DFT results

Task: estimate the SevenNet-0 (machine-learned potential) result for ordered Sr0.75Ca0.25O2 (space group P2).
Answer: B0 81 GPa

Q: What does DFT (PBEsol) give for Zn3Hg3Se5Te (space group P3m1)?
A: The B0 is 54 GPa.

Task: estimate the DFT-LDA result for CuAgAl2Se4 (space group I-4).
Answer: B0 74 GPa

Q: What does PET-OMAD-S (machine-learned potential) give for SrBePH (space group P3m1)?
A: The B0 is 65 GPa.

Task: estimate the DFT (PBEsol) result for Mg4GeSe2S3 (space group Cm).
Answer: B0 71 GPa

Task: estimate the PET-OMAD-S (machine-learned potential) result for MgLa3O (space group Pm-3m).
Answer: B0 54 GPa

Task: estimate the DFT (PBEsol) result for BaSrZn2SiSn (space group P3m1).
Answer: B0 46 GPa

Task: estimate the PET-MAD-S 1.6 (machine-learned potential) result for YSc6InN8 (space group Cmmm).
Answer: B0 185 GPa

Q: What does DFT (PBEsol) give for RbCsCd2As2 (space group P-3m1)?
A: The B0 is 28 GPa.

Task: estimate the MACE-MPA-0 (machine-learned potential) result for NbZn2 (space group P6/mmm).
Answer: B0 135 GPa

Task: estimate the PET-MAD-S 1.6 (machine-learned potential) result for HfSnGe2O8 (space group I-4).
Answer: B0 218 GPa

Task: estimate the DFT (PBEsol) result for Sc2NbZn (space group P4/mmm).
Answer: B0 92 GPa

Q: What does PET-OMat-S+D3(BJ) (machine-learned potential) give for CsRbPb2Cl6 (space group Pmn21)?
A: The B0 is 18 GPa.

Q: What does DFT (r2SCAN) give for Sr2Na2NiO2Se2 (space group I4/mmm) (remark: doubtful)?
A: The B0 is 60 GPa.

Q: What does DFT (r2SCAN) give for ZrV3C4 (space group Pm-3m)?
A: The B0 is 278 GPa.

Q: What does SevenNet-0 (machine-learned potential) give for AgInSe2O8 (space group C2/m)?
A: The B0 is 29 GPa.